{"compound": "rock salt CaO", "system": "conduction electrons", "method": "HSE06 + spin-orbit coupling", "highest power factor over relaxation time (300 K) [×10¹⁰ W/(m K² s)]": 11, "highest power factor over relaxation time (600 K) [×10¹⁰ W/(m K² s)]": 31, "highest power factor over relaxation time (900 K) [×10¹⁰ W/(m K² s)]": 56}
{"compound": "PbSeO3", "space_group": "P21/m", "system": "electrons", "method": "r2SCAN + spin-orbit coupling", "highest power factor over relaxation time (300 K) [×10¹⁰ W/(m K² s)]": 3.9, "highest power factor over relaxation time (600 K) [×10¹⁰ W/(m K² s)]": 11, "highest power factor over relaxation time (900 K) [×10¹⁰ W/(m K² s)]": 22}
{"compound": "K2Se2O7", "space_group": "C2/c", "system": "holes", "method": "HSE06 + spin-orbit coupling", "remark": "The holes are so heavy that they may hop rather than move in bands, which the calculation assumes", "highest power factor over relaxation time (300 K) [×10¹⁰ W/(m K² s)]": 3.4, "highest power factor over relaxation time (600 K) [×10¹⁰ W/(m K² s)]": 3.7, "highest power factor over relaxation time (900 K) [×10¹⁰ W/(m K² s)]": 3.5}
{"compound": "LaYO₃", "space_group": "Imma, No. 74", "system": "conduction electrons", "method": "HSE06 + spin-orbit coupling", "highest power factor over relaxation time (with a coefficient of at least 100 microvolt per K, 600 K) [×10¹⁰ W/(m K² s)]": 11}
{"compound": "Ca₃C₃Se", "space_group": "P6̄m2, No. 187", "system": "free holes", "method": "r2SCAN + spin-orbit coupling", "highest power factor over relaxation time (300 K) [×10¹⁰ W/(m K² s)]": 6.0, "highest power factor over relaxation time (600 K) [×10¹⁰ W/(m K² s)]": 15, "highest power factor over relaxation time (900 K) [×10¹⁰ W/(m K² s)]": 24}
{"compound": "C10H16Li4N2O10", "space_group": "P-1", "system": "electrons", "method": "HSE06 + spin-orbit coupling", "remark": "The electrons are so heavy that they may hop rather than move in bands, which the calculation assumes", "highest power factor over relaxation time (300 K) [×10¹⁰ W/(m K² s)]": 7.1, "highest power factor over relaxation time (600 K) [×10¹⁰ W/(m K² s)]": 5.8, "highest power factor over relaxation time (900 K) [×10¹⁰ W/(m K² s)]": 5.1}
{"compound": "stannite Cu₂CdSiTe₄", "system": "free holes", "method": "HSE06 + spin-orbit coupling", "highest power factor over relaxation time (300 K) [×10¹⁰ W/(m K² s)]": 5.1, "highest power factor over relaxation time (600 K) [×10¹⁰ W/(m K² s)]": 17, "highest power factor over relaxation time (900 K) [×10¹⁰ W/(m K² s)]": 36}
{"compound": "CaIn₂P₂", "space_group": "P6₃/mmc, No. 194", "system": "conduction electrons", "method": "r2SCAN + spin-orbit coupling", "remark": "The undoped crystal's own electrons and holes change the coefficient by 10 μV/K or more up to 10¹⁸ per cm³ at 900 K, and the second set's often at heavier doping and lower temperature too. Those values hang on the gap, and on giving electrons and holes the same relaxation time. r2SCAN usually makes a gap too narrow. HSE06 gives these bands a gap of 1.12 eV", "highest power factor over relaxation time (300 K) [×10¹⁰ W/(m K² s)]": 18, "highest power factor over relaxation time (600 K) [×10¹⁰ W/(m K² s)]": 49, "highest power factor over relaxation time (900 K) [×10¹⁰ W/(m K² s)]": 80}
{"compound": "BaMgF4", "space_group": "Cmc21", "system": "electrons", "method": "r2SCAN + spin-orbit coupling", "highest power factor over relaxation time (300 K) [×10¹⁰ W/(m K² s)]": 3.1, "highest power factor over relaxation time (600 K) [×10¹⁰ W/(m K² s)]": 8.4, "highest power factor over relaxation time (900 K) [×10¹⁰ W/(m K² s)]": 15}
{"compound": "ordered W₀.₅Mo₀.₅Se₂", "space_group": "Cmm2, No. 35", "system": "free holes", "method": "HSE06 + spin-orbit coupling", "highest power factor over relaxation time (with a coefficient of at least 100 microvolt per K, 300 K) [×10¹⁰ W/(m K² s)]": 9.6}
{"compound": "SrSn₄Te₅", "space_group": "Immm, No. 71", "system": "free holes", "method": "HSE06 + spin-orbit coupling", "highest power factor over relaxation time (300 K) [×10¹⁰ W/(m K² s)]": 14, "highest power factor over relaxation time (600 K) [×10¹⁰ W/(m K² s)]": 40, "highest power factor over relaxation time (900 K) [×10¹⁰ W/(m K² s)]": 64}
{"compound": "C14H18CdO12S2", "space_group": "P-1", "system": "electrons", "method": "r2SCAN + spin-orbit coupling", "highest power factor over relaxation time (300 K) [×10¹⁰ W/(m K² s)]": 7.2, "highest power factor over relaxation time (600 K) [×10¹⁰ W/(m K² s)]": 11, "highest power factor over relaxation time (900 K) [×10¹⁰ W/(m K² s)]": 11}
{"compound": "LaLuO3", "space_group": "R-3c", "system": "holes", "method": "r2SCAN + spin-orbit coupling", "highest power factor over relaxation time (300 K) [×10¹⁰ W/(m K² s)]": 16, "highest power factor over relaxation time (600 K) [×10¹⁰ W/(m K² s)]": 29, "highest power factor over relaxation time (900 K) [×10¹⁰ W/(m K² s)]": 34}
{"compound": "Sc₂SeS₂", "space_group": "Immm, No. 71", "system": "conduction electrons", "method": "r2SCAN + spin-orbit coupling", "highest power factor over relaxation time (300 K) [×10¹⁰ W/(m K² s)]": 20, "highest power factor over relaxation time (600 K) [×10¹⁰ W/(m K² s)]": 52, "highest power factor over relaxation time (900 K) [×10¹⁰ W/(m K² s)]": 80}
{"compound": "Ho₂O₂(SO₄)", "space_group": "C2/c, No. 15", "system": "conduction electrons", "method": "r2SCAN + spin-orbit coupling", "highest power factor over relaxation time (300 K) [×10¹⁰ W/(m K² s)]": 5.3, "highest power factor over relaxation time (600 K) [×10¹⁰ W/(m K² s)]": 14, "highest power factor over relaxation time (900 K) [×10¹⁰ W/(m K² s)]": 20}
{"compound": "C12H12CdN12", "space_group": "P-1", "system": "electrons", "method": "HSE06 + spin-orbit coupling", "highest power factor over relaxation time (300 K) [×10¹⁰ W/(m K² s)]": 6.3, "highest power factor over relaxation time (600 K) [×10¹⁰ W/(m K² s)]": 9.4, "highest power factor over relaxation time (900 K) [×10¹⁰ W/(m K² s)]": 10}